Computed values

Compound & System & Method & Zero-point vibrational energy [eV] \\
\hline
gaseous RhCp(C2H4)(CO) & name: carbonyl(cyclopentadienyl)(ethylene)rhodium & ωB97X-D3(BJ) & 4.044 \\